TiN(100) (clean surface), inhibitor layer of 1,2-ethanedithiol (bound by ethanedithiol → C2H5S2* + ½ H2), 1.78 nm² cell, 0.6 molecules per nm² by r2SCAN+rVV10 → average length of the S–Ti bonds anchoring the molecules to the surface 2.59 Å, mean Bader charge of the largest adsorbed fragment of a molecule -0.67 e, μ_cell(inhibited) − μ_cell(uninhibited), positive for the positive end outward -0.32 e Å
a-TiO2 with an OH site density of 4.1 sites/nm², full inhibitor layer of butanethiol (bound by BuSH + OH* → C4H9S* + H2O), 1.46 nm² cell, 2.7 molecules per nm² by r2SCAN+rVV10 (remark: one patch of a glass that a learned potential made; the full layer is unfavourable at 200 °C and 100 Pa) → average length of the S–Ti bonds anchoring the molecules to the surface 2.40 Å, mean Bader charge of the largest adsorbed fragment of a molecule -0.42 e, μ_cell(inhibited) − μ_cell(uninhibited), positive for the positive end outward 0.29 e Å